We ran r²SCAN+U on MgNiTiO₉P₂ (Pnma, No. 62) and found that its Bader volume averaged over Mg sites is 5.8 Å3, its Bader volume averaged over Ni sites is 8.9 Å3, its Bader volume averaged over Ti sites is 6.9 Å3, its Bader volume averaged over P sites is 2.7 Å3 and its Bader volume averaged over O sites is 15.1 Å3.
We ran r²SCAN+rVV10 on 2H-LaBr₂ and found that its Bader volume averaged over La sites is 26.6 Å3 and its Bader volume averaged over Br sites is 36.9 Å3.